DFT results

amorphous Ta2O5–PbO–TiO2–GeO2 (38.9 mol% Ta2O5, 40.3 mol% PbO, 11.1 mol% TiO2, 9.7 mol% GeO2) by r2SCAN+rVV10 (remark: a learned potential made the glass) -> ion-clamped dielectric constant 4.31, static permittivity εs 22.0
amorphous In32Sn28Zn20Zr20 oxide by r2SCAN+rVV10 (remark: a learned potential made the glass; this method failed its lab check; its conductivities tend to be low) -> harmonic (Allen-Feldman) thermal conductivity at 600 K 0.979 W/(m K)
amorphous Hf53Y47 oxynitride with 22% N by r2SCAN+rVV10 (remark: a learned potential made the glass; this method failed its lab check; its conductivities tend to be low) -> harmonic (Allen-Feldman) thermal conductivity at 100 K 0.427 W/(m K), harmonic (Allen-Feldman) thermal conductivity at 150 K 0.578 W/(m K), harmonic (Allen-Feldman) thermal conductivity at 200 K 0.687 W/(m K), harmonic (Allen-Feldman) thermal conductivity at 250 K 0.764 W/(m K), harmonic (Allen-Feldman) thermal conductivity at 400 K 0.882 W/(m K), harmonic (Allen-Feldman) thermal conductivity at 500 K 0.918 W/(m K)
amorphous Ge34Te53Se13 by r2SCAN+rVV10 (remark: a learned potential made the glass; its conductivities tend to be high) -> Cahill-Pohl minimum thermal conductivity at 300 K 0.27 W/(m K), κ_min (Cahill-Pohl, high-T limit) 0.27 W/(m K), vL 2.39 km s⁻¹, transverse speed of sound 1.32 km s⁻¹